Computed values

[G₀W₀@r²SCAN (with r²SCAN's spin-orbit coupling added)] Sc3MoN4 (I-43m): minimum vertical band gap from one-shot GW with spin-orbit coupling = 1.50 eV, computed G0W0+SOC direct–fundamental gap difference = 0.00 eV
[r2SCAN] L21 Cu₂ZrIn: bulk modulus = 130 GPa
[PBEsol] orthorhombic Ca₃Ni₄Si₄(103) surface (No. 71), no spin: work function = 3.30 eV
[optB86b-vdW] rhombohedral zirconium monochloride (ZrCl) (No. 166): net magnetic moment μ = 0.00 μ_B/atom
[r2SCAN] tetragonal Mn₃GeC (No. 140): ρ_calc = 7.12 g/cm3, formation energy ΔE_cp relative to the most competing phases = 37 meV atom⁻¹, atomization energy per atom = 4.35 eV/atom, total DOS at the Fermi energy = 0.31 per eV per atom
[Boltzmann equation in r²SCAN+rVV10] triclinic RuMo₂Se₄ (No. 2), temperature: 780, grain: 50: directionally averaged lattice thermal conductivity κ_L at 780 K from the r2SCAN phonon BTE = 3.76 W/(m K), lowest directional κ_L at 780 K (r2SCAN, phonon BTE) = 3.34 W/(m K), ratio of κ_L in the most conductive direction to that in the least conductive at 780 K (Boltzmann transport, r²SCAN) = 1.24, average phonon linewidth-to-frequency ratio at 780 K from the Boltzmann transport equation with r2SCAN = 1.39 %, off-diagonal fraction κ_OD/κ_L at 780 K (BTE, r2SCAN) = 2.99 %, κ_l,avg at T = 780 K and grain size d = 50 nm from r²SCAN Boltzmann transport calculations = 1.85 W/(m K)
[r²SCAN+DMFT at 600 K with U = 5.8 eV and a fixed double counting, paramagnetic, with an assumed rate for phonons] Ruddlesden–Popper Sr₄V₃O₁₀, u: 5.8, double counting: fixed, bands: r2scan, kelvin: 600 (remark: with mostly assumed scattering): paramagnetic ρ_DMFT(600 K) = 125 μΩ-cm
[r2SCAN] Sn2Te3 (R-3m): E_f = -0.22 eV/atom
[PBEsol] NaCl-type scandium monoselenide(100) surface: surface energy = 0.46 J m⁻²
[r²SCAN+rVV10] trigonal Ba₄Te₂I₃(0001) surface (No. 164): work function = 3.91 eV
[r2SCAN] tetragonal Ba₅O₄ (No. 87): ρ_calc = 5.69 g/cm3, formation energy ΔE_cp relative to the most competing phases = 73 meV atom⁻¹, atomization energy per atom = 4.78 eV/atom, total DOS at the Fermi energy = 0.32 per eV per atom
[r²SCAN+rVV10] triclinic Cu₂ZnGeTeS₃(011) surface (No. 1): surface energy = 0.58 J m⁻²